Simulation summary

[MACE-MPA-0 (machine-learned potential)] rhombohedral vanadium cobalt nickel silicide V2Co3NiSi6 (R3m): wavenumber of the lowest-lying optical phonon at the Brillouin zone centre (negative if imaginary) = 64.76 cm⁻¹